DFT results

| compound | symmetry | system | method | remark | result |
|---|---|---|---|---|---|
| ordered In0.125Al0.875N | Cm | palladium substitutional on indium, alloy with an ordered atomic arrangement | DFT-r2SCAN | - | distance between Pd and its nearest neighbor N in the -1 charge state 2.14 Å; off-center displacement of Pd (charge state -1) 0.09 Å; distance between Pd and its nearest neighbor N in the -2 charge state 2.10 Å; off-center displacement of Pd (charge state -2) 0.38 Å; distance between Pd and its nearest neighbor N in the -3 charge state 2.14 Å; off-center displacement of Pd (charge state -3) 0.48 Å |
| hexagonal InN | - | palladium substitutional on indium | DD-RSH-CAM | this charge state isn't settled | distance between Pd and its nearest neighbor N in the +3 charge state 1.80 Å; off-center displacement of Pd (charge state +3) 0.61 Å |